Calculated properties

Within r2SCAN, a Ge-on-As substitution (Ge_As) in zincblende gallium monoarsenide (defect charge of -1) is found to have an off-center displacement of Ge of 0.00 angstrom. Within r2SCAN, a Ge-on-In substitution (Ge_In) in zincblende indium monophosphide (defect charge of +1) is found to have an off-center displacement of Ge of 0.00 angstrom.